Calculated properties

With LDA, we obtain for Si3Ge5 [P-43m] a maximum zone-centre vibrational frequency of the computational cell of 410.7 cm^-1 and a mixing energy relative to Ge and Si in the Fd-3m structure of 15.57 meV/atom.